Calculated properties

Crystal & Symmetry & System & Theory & Result \\
\hline
Cs$_{10}$Cu$_9$Br$_6$Cl$_{14}$ & P$\bar{1}$ & - & r2SCAN & formation energy -1.40 eV per atom \\
MnCo2B & Pnma & transition: Curie & PBE disordered spins, mean field & Curie temperature T$_C$ in the mean-field approximation from the spin-disordered state 530 K \\